DFT results

When the LaIrSbO6 (11-20) surface [P312] (7.9 Å film) is calculated with r²SCAN, the magnetization M is 0.11 μB per atom.
When the Sc3CoCu2 (010) surface [Cmmm] (20.2 Å film) is calculated with HSE06, the magnetization M is 0.02 μB per atom.
When the Hf2NiAg3 (110) surface [P4mm] (4.8 Å film) is calculated with r²SCAN (remark: doubtful: a missing or small moment may come from starting with too little spin, or none), the magnetization M is 0.00 μB per atom.
We ran r2SCAN+D3(BJ) on a sheet of GdTe3 [Cmcm] (2 layers) and found that its magnetization M is 1.75 μB per atom.
We ran HSE06 on the FeZn (101) surface [P4/mmm] (10.5 Å film) (remark: doubtful: the cells may be in different spin or electronic states, so their differences needn't come from the stated change) and found that its magnetization M is 1.38 μB per atom.
When Co4PdPt3 [Cm] is calculated with r²SCAN, the magnetization M is 1.21 μB per atom.
We ran GGA-PBEsol on the NbMnIrAl (110) surface [F-43m] (8.6 Å film) and found that its magnetization M is 0.42 μB per atom.
We ran GGA-PBEsol on the dittmarite-type KH2NiPO5 (100) surface (5.5 Å film) and found that its magnetization M is 0.20 μB per atom.
When FeCoSi [P-62m] is calculated with r²SCAN, the magnetization M is 1.03 μB per atom.
We ran rVV10 on TiVSn2S8 [P2/m] and found that its magnetization M is 0.06 μB per atom.
We ran rVV10 on a 2D sheet of HfZrVS6 [Cm] (2 layers) and found that its magnetization M is 0.11 μB per atom.
When a thin film exposing the (110) face of GdAl (about 8 Å thick, with In for the outermost Al) is calculated with r²SCAN, the magnetization M is 3.94 μB per atom.
We ran HSE06 on MnRh6Al5 [Cmmm] and found that its magnetization M is 0.40 μB per atom.
We ran HSEsol on the FePt2 (10-10) surface [P6_3/mmc] (14.9 Å film) and found that its magnetization M is 1.44 μB per atom.
We ran HSE06 on the PdNi (11-20) surface [P3m1] (5.3 Å film) (remark: doubtful: the run may have ended in a false, metastable or unconverged electronic or spin state) and found that its magnetization M is 0.61 μB per atom.
When the (11-20) surface of AuCoO2 [R-3m] (12.9 Å film) is calculated with r²SCAN, the magnetization M is 0.22 μB per atom.